Simulation summary

With r2SCAN, we obtain for an O atom (bonded to 3 Ga; 3.66 Å from the defect) at interstitial H (charge -1; as H on metal; nearest metals Ga at 1.5 Å, Ga at 2.2 Å, Ga at 2.7 Å, Ga at 2.8 Å and Ga at 2.9 Å) in Ga<sub>2</sub>O<sub>3</sub> (amorphous) (remark: such values missed their lab check; a learned potential made the glass; usually not the lowest form at this charge) a quadrupole coupling C_Q of ¹⁷O of 5.96 MHz and a field-gradient asymmetry η of 0.13.